## the aqueous half-reaction [Au(OH)(H2O)3]²⁺ + 2 e⁻ ⇌ [Au(OH)(H2O)] + 2 H2O
LC-ωPBE-D3(BJ)/SMD//B3LYP-D4 with no outer waters and a literature proton hydration energy results
remark: the same calculation in ωB97M-V/SMD missed its lab check; the method's mean absolute error on like measurements is 0.44 V
standard reduction potential vs SHE: 1.60 V

## the aqueous half-reaction [RuF3(H2O)3]⁺ + e⁻ ⇌ [RuF3(H2O)3]
PBE0-D3(BJ)/SMD//B3LYP-D4 with no outer waters and a literature proton hydration energy results
remark: the same calculation in ωB97M-V/SMD missed its lab check; the method's mean absolute error on like measurements is 0.38 V
standard reduction potential vs SHE: 0.95 V

## half-cell reaction [Pt(OH)5(H2O)]⁻ + 2 H⁺ + 2 e⁻ ⇌ [Pt(OH)3(H2O)]⁻ + 2 H2O (aqueous)
PBE0-D3(BJ)/SMD//B3LYP-D4 with no outer waters results
remark: the same calculation in ωB97M-V/SMD missed its lab check; the method's mean absolute error on like measurements is 0.38 V
standard reduction potential vs SHE: 0.90 V

## aqueous half-reaction [CuO(H2O)4]⁺ + e⁻ ⇌ [Cu(OH)2(H2O)3]
ωB97M-V/C-PCM//B3LYP-D4 with no outer waters and a literature proton hydration energy results
remark: the same calculation in ωB97M-V/SMD missed its lab check
standard reduction potential vs SHE: 1.99 V

## reduction half-reaction [Co(C3H2O4)(H2O)4]⁺ + e⁻ → [Co(C3H2O4)(H2O)4] in water, ligand, in any protonation state: malonate
ωB97M-V/C-PCM//B3LYP-D4 with no outer waters and a literature proton hydration energy results
remark: the same calculation in ωB97M-V/SMD missed its lab check
standard reduction potential vs SHE: 1.98 V

## aqueous half-reaction [MoOCl(OH)3(H2O)]⁻ + e⁻ ⇌ [MoCl(OH)5]²⁻
PBE0-D3(BJ)/SMD//B3LYP-D4 with 12 explicit outer waters results
remark: the method's mean absolute error on like measurements is 0.19 V
standard reduction potential vs SHE: -0.63 V

## aqueous half-reaction [MoO3Cl]⁻ + H2O + e⁻ ⇌ [MoO2Cl(OH)2]²⁻
PBE0-D3(BJ)/SMD//B3LYP-D4 with no outer waters and a literature proton hydration energy results
remark: the same calculation in ωB97M-V/SMD missed its lab check; the method's mean absolute error on like measurements is 0.38 V
standard reduction potential vs SHE: -1.05 V

## the aqueous half-reaction [Cu(N2H4)(H2O)5]²⁺ + e⁻ ⇌ [Cu(N2H4)(H2O)2]⁺ + 3 H2O, ligand, in any protonation state: hydrazine
r2SCAN-D4/SMD//B3LYP-D4 with no outer waters and a literature proton hydration energy results
remark: the same calculation in ωB97M-V/SMD missed its lab check; the method's mean absolute error on like measurements is 0.26 V
standard reduction potential vs SHE: 0.23 V

## aqueous half-reaction [Fe(C2H7O7P2)(OH)(H2O)4]⁺ + e⁻ ⇌ [Fe(C2H6O7P2)(H2O)4] + H2O, ligand, in any protonation state: 1-hydroxyethane-1,1-diphosphonate
r2SCAN-D4/SMD//B3LYP-D4 with no outer waters and a literature proton hydration energy results
remark: the same calculation in ωB97M-V/SMD missed its lab check; the method's mean absolute error on like measurements is 0.26 V
standard reduction potential vs SHE: 0.52 V

## aqueous half-reaction [MoF3(OH)2(H2O)]⁻ + H⁺ + e⁻ ⇌ [MoF3(OH)(H2O)2]⁻
PBE0-D3(BJ)/SMD//B3LYP-D4 with no outer waters results
remark: the same calculation in ωB97M-V/SMD missed its lab check; the method's mean absolute error on like measurements is 0.38 V
standard reduction potential vs SHE: -0.47 V

## the aqueous half-reaction [MoO3F2(H2O)]²⁻ + H⁺ + e⁻ ⇌ [MoOF2(OH)3]²⁻
ωB97M-V/C-PCM//B3LYP-D4 with no outer waters results
remark: the same calculation in ωB97M-V/SMD missed its lab check
standard reduction potential vs SHE: 0.25 V

## the aqueous half-reaction [Co(SO4)(H2O)5]⁺ + e⁻ ⇌ [Co(SO4)(H2O)5], ligand, in any protonation state: sulfate
ωB97M-V/SMD//B3LYP-D4 with 12 explicit outer waters results
remark: the method's mean absolute error on like measurements is 0.19 V
standard reduction potential vs SHE: 1.72 V

## aqueous half-reaction [VO2Cl(H2O)3] + H⁺ + e⁻ ⇌ [VOCl(OH)(H2O)2] + H2O
r2SCAN-D4/SMD//B3LYP-D4 with no outer waters results
remark: the same calculation in ωB97M-V/SMD missed its lab check; the method's mean absolute error on like measurements is 0.26 V
standard reduction potential vs SHE: 0.50 V

## aqueous half-reaction [MoOF2(OH)3]²⁻ + H⁺ + e⁻ ⇌ [MoF2(OH)4]²⁻
ωB97M-V/SMD//B3LYP-D4 with no outer waters results
remark: this method missed its lab check; the method's mean absolute error on like measurements is 0.49 V
standard reduction potential vs SHE: -0.27 V

## addition of one electron and one H⁺ to [VO2(H2O)4]⁺ to give [VO(OH)(H2O)4]⁺ in aqueous solution
ωB97M-V/C-PCM//B3LYP-D4 with no outer waters results
remark: the same calculation in ωB97M-V/SMD missed its lab check
standard reduction potential vs SHE: 1.17 V

## aqueous half-reaction [CeCl2(H2O)6]²⁺ + H2O + e⁻ ⇌ [CeCl2(H2O)7]⁺
ωB97M-V/C-PCM//B3LYP-D4 with no outer waters and a literature proton hydration energy results
remark: the same calculation in ωB97M-V/SMD missed its lab check
standard reduction potential vs SHE: 2.83 V

## aqueous half-reaction [WO2Cl2(H2O)2] + H⁺ + e⁻ ⇌ [WOCl2(OH)(H2O)2]
ωB97M-V/C-PCM//B3LYP-D4 with no outer waters results
remark: the same calculation in ωB97M-V/SMD missed its lab check
standard reduction potential vs SHE: 0.05 V

## the aqueous half-reaction [VO(H2O)5]²⁺ + H⁺ + e⁻ ⇌ [V(OH)(H2O)5]²⁺
LC-ωPBE-D3(BJ)/SMD//B3LYP-D4 with no outer waters results
remark: the same calculation in ωB97M-V/SMD missed its lab check; the method's mean absolute error on like measurements is 0.44 V
standard reduction potential vs SHE: 0.65 V

## the aqueous half-reaction [Cu(SO4)2(H2O)4]²⁻ + e⁻ ⇌ [Cu(SO4)2]³⁻ + 4 H2O, ligand, in any protonation state: sulfate
ωB97M-V/C-PCM//B3LYP-D4 with no outer waters and a literature proton hydration energy results
remark: the same calculation in ωB97M-V/SMD missed its lab check
standard reduction potential vs SHE: -0.03 V

## the aqueous half-reaction [Ru(OH)4(H2O)2] + H⁺ + e⁻ ⇌ [Ru(OH)3(H2O)3]
PBE0-D3(BJ)/SMD//B3LYP-D4 with no outer waters results
remark: the same calculation in ωB97M-V/SMD missed its lab check; the method's mean absolute error on like measurements is 0.38 V
standard reduction potential vs SHE: 0.47 V

## aqueous half-reaction [Fe(C2H7NO)(H2O)5]³⁺ + e⁻ ⇌ [Fe(C2H7NO)(H2O)4]²⁺ + H2O, ligand, in any protonation state: ethanolamine
r2SCAN-D4/SMD//B3LYP-D4 with 12 explicit outer waters results
remark: the method's mean absolute error on like measurements is 0.30 V
standard reduction potential vs SHE: 0.31 V

## the aqueous half-reaction [Cu(H2O)6]²⁺ + e⁻ ⇌ [Cu(H2O)4]⁺ + 2 H2O
r2SCAN-D4/SMD//B3LYP-D4 with 12 explicit outer waters results
remark: the method's mean absolute error on like measurements is 0.30 V
standard reduction potential vs SHE: 0.07 V

## aqueous [Sb(OH)4(H2O)2]⁺/[Sb(OH)4]⁻ redox couple (2 e⁻, 2 H2O released on reduction)
LC-ωPBE-D3(BJ)/SMD//B3LYP-D4 with no outer waters and a literature proton hydration energy results
remark: the same calculation in ωB97M-V/SMD missed its lab check; the method's mean absolute error on like measurements is 0.44 V
standard reduction potential vs SHE: 0.33 V

## aqueous half-reaction [Cu(H3SiO4)(H2O)5]⁺ + e⁻ ⇌ [Cu(H3SiO4)(H2O)] + 4 H2O, ligand, in any protonation state: silicate
PBE0-D3(BJ)/SMD//B3LYP-D4 with no outer waters and a literature proton hydration energy results
remark: the same calculation in ωB97M-V/SMD missed its lab check; the method's mean absolute error on like measurements is 0.38 V
standard reduction potential vs SHE: 0.52 V

## aqueous half-reaction [RuOF4(H2O)] + 2 e⁻ ⇌ [RuF4(OH)2]²⁻
PBE0-D3(BJ)/SMD//B3LYP-D4 with 12 explicit outer waters results
remark: the method's mean absolute error on like measurements is 0.19 V; spin-contaminated
standard reduction potential vs SHE: 1.80 V

## aqueous half-reaction [Cu(C2H4NO2)(H2O)4]⁺ + e⁻ ⇌ [Cu(C2H4NO2)(H2O)] + 3 H2O, ligand, in any protonation state: glycinate
LC-ωPBE-D3(BJ)/SMD//B3LYP-D4 with no outer waters and a literature proton hydration energy results
remark: the same calculation in ωB97M-V/SMD missed its lab check; the method's mean absolute error on like measurements is 0.44 V
standard reduction potential vs SHE: 0.39 V

## the aqueous half-reaction [Ru(HO2)2(H2O)4]²⁺ + e⁻ ⇌ [Ru(HO2)2(H2O)4]⁺, ligand, in any protonation state: peroxide
r2SCAN-D4/SMD//B3LYP-D4 with 12 explicit outer waters results
remark: the method's mean absolute error on like measurements is 0.30 V
standard reduction potential vs SHE: 0.72 V

## aqueous half-reaction [Co(OH)(H2O)5]²⁺ + H⁺ + e⁻ ⇌ [Co(H2O)6]²⁺
r2SCAN-D4/SMD//B3LYP-D4 with no outer waters results
remark: the same calculation in ωB97M-V/SMD missed its lab check; the method's mean absolute error on like measurements is 0.26 V
standard reduction potential vs SHE: 1.67 V

## aqueous half-reaction [MoO3Cl]⁻ + 2 H2O + H⁺ + e⁻ ⇌ [MoOCl(OH)3(H2O)]⁻
LC-ωPBE-D3(BJ)/SMD//B3LYP-D4 with no outer waters results
remark: the same calculation in ωB97M-V/SMD missed its lab check; the method's mean absolute error on like measurements is 0.44 V
standard reduction potential vs SHE: 0.09 V

## the aqueous half-reaction [RuO2(OH)(H2O)2]⁺ + H2O + 2 e⁻ ⇌ [Ru(OH)5(H2O)]⁻
LC-ωPBE-D3(BJ)/SMD//B3LYP-D4 with no outer waters and a literature proton hydration energy results
remark: the same calculation in ωB97M-V/SMD missed its lab check; the method's mean absolute error on like measurements is 0.44 V; a closed shell was kept, though an open one is lower
standard reduction potential vs SHE: 1.12 V

## aqueous half-reaction [Cu(NH3)(H2O)4]²⁺ + e⁻ ⇌ [Cu(NH3)(H2O)2]⁺ + 2 H2O
r2SCAN-D4/SMD//B3LYP-D4 with no outer waters and a literature proton hydration energy results
remark: the same calculation in ωB97M-V/SMD missed its lab check; the method's mean absolute error on like measurements is 0.26 V
standard reduction potential vs SHE: 0.45 V

## the aqueous half-reaction [Sn(OH)3(H2O)3]⁺ + 2 H⁺ + 2 e⁻ ⇌ [Sn(OH)(H2O)3]⁺ + 2 H2O
DLPNO-CCSD(T)/CBS//B3LYP-D4 plus ωB97M-V/SMD solvation with no outer waters results
remark: the same calculation in ωB97M-V/SMD missed its lab check; the method's mean absolute error on like measurements is 0.29 V
standard reduction potential vs SHE: 0.34 V